{"formula": "α-cristobalite SiO₂(101) with a single-silanol density of 4.9 nm⁻²", "case": "band of the symmetric Si-C stretch of CH3 bonded to Si (mixed with the symmetric Si-O stretch of O bonded to two Si; one mode per cell) at the reacting site before the step O-SiMe3* + SiH2Cl2 → O-SiH2Cl* + SiMe3Cl (earlier: SiMe3(NMe2) binds at O-H and loses NMe2 as HNMe2), supercell cross-section 1.6 nm²", "xc": "r²SCAN+rVV10", "mean bond distance of the stretching bonds [Å]": 1.860, "Cartesian harmonic force constant k coupling the two atoms along their bond [eV/Å²]": 15.3}
{"formula": "a-InGaZnO₄ surface at a coverage of 6.9 OH/nm²", "case": "band of the Ga-O stretch of OH bonded to Ga and Mo (one mode per cell) at the reacting site before the step O-MoO2Cl* + H2O → O-MoO2(OH)* + HCl (earlier: MoO2Cl2 binds at O-H and loses Cl as HCl), supercell cross-section 1.2 nm²", "xc": "GGA-PBEsol", "remark": "one small patch, and a learned potential made the glass", "mean bond distance of the stretching bonds [Å]": 1.856}
{"formula": "β-Si3N4(0001) with 6.0 NH2 and 6.0 NH per nm²", "case": "band of the C-H stretch of CH3 bonded to N (mixed with the symmetric C-H stretch of CH3 bonded to N; the lower in wavenumber of 2 such; one mode per cell) at the reacting site before the step N-Hf(NH2)(NMe2)2* + NH3 → N-Hf(NH2)2(NMe2)* + HNMe2 (earlier: Hf(NMe2)4 binds at N-H and loses NMe2 as HNMe2, then NH3 replaces the grafted group's NMe2 with NH2, releasing HNMe2), 1.5 nm² cell", "xc": "GGA-PBEsol", "mean bond distance of the stretching bonds [Å]": 1.116}
{"formula": "bare Ru(0001)", "case": "band of the C-C stretch of CH3 bonded to C (mixed with the rock of CH3 bonded to C; the highest in wavenumber of 4 such; 2 modes per cell) at the reacting site after the step SiH3(NiPr2) → SiH3* + NiPr2*, 1.0 nm² cell", "xc": "GGA-PBEsol", "remark": "the product may have lower forms", "mean bond distance of the stretching bonds [Å]": 1.525}